Computed values

| Crystal | Space group | Functional | Result |
|---|---|---|---|
| orthorhombic Ca₂CmO₄ | #55 | r2SCAN | net magnetic moment 0.00 μB per formula unit |
| trigonal Li₃CmBi₂ | #164 | r2SCAN | net magnetic moment 7 μB per formula unit; magnetic polarization J 0.58 T; spin polarisation P(EF) 100 % |
| monoclinic CeCmCl₅ | #11 | r2SCAN+U | net magnetic moment 0.00 μB per formula unit |
| Ba2PdCmO6 | Fm-3m | r2SCAN | net magnetic moment 6 μB per formula unit; magnetic polarization J 0.47 T; spin polarisation P(EF) 100 % |
| CeCm(PO4)2 | I-4m2 | r2SCAN+U | net magnetic moment 6 μB per formula unit; magnetic polarization J 0.44 T |
| orthorhombic Eu₃Mn₂CmO₈ | #38 | r2SCAN+U | net magnetic moment 18.41 μB per formula unit; magnetic polarization J 1.18 T; spin polarisation P(EF) 94 % |
| triclinic CuCm₂(SO₄)₂(TeO₃)₂ | #2 | r2SCAN | net magnetic moment 0.00 μB per formula unit |
| CrCmO4 | I4122 | r2SCAN+U | net magnetic moment 8 μB per formula unit; magnetic polarization J 1.11 T |